Task: estimate the r2SCAN result for La<sub>2</sub>HgO<sub>4</sub> [P-3m1].
Answer: calculated E<sub>g</sub> 2.77 eV

Task: estimate the HSE06 result for (B<sub>3</sub>P<sub>4</sub>H<sub>16</sub>)(BF<sub>4</sub>) [P2<sub>1</sub>/m].
Answer: calculated E<sub>g</sub> 6.75 eV

Task: estimate the HSE06 result for BiInO3 [Pna21].
Answer: calculated E<sub>g</sub> 4.23 eV

Q: What does HSE06 give for Dy<sub>6</sub>H<sub>8</sub>S<sub>5</sub> [R-3m] (remark: 4f levels left out)?
A: The calculated E<sub>g</sub> is 1.91 eV.

Q: What does HSE06 give for CeBiNTe2 [P4/nmm]?
A: The calculated E<sub>g</sub> is 0.80 eV.

Q: What does r2SCAN give for Hf<sub>5</sub>FeOs<sub>2</sub>O [P4/mmm]?
A: The calculated E<sub>g</sub> is 0.00 eV.

Q: What does GW (G0W0 from r2SCAN) give for ordered Hg<sub>0.5</sub>Cd<sub>0.5</sub>I<sub>2</sub> [I-4] (start: r²SCAN)?
A: The calculated E<sub>g</sub> is 3.45 eV.

Task: estimate the HSE06 result for CsVN2 [Fd-3m].
Answer: calculated E<sub>g</sub> 1.26 eV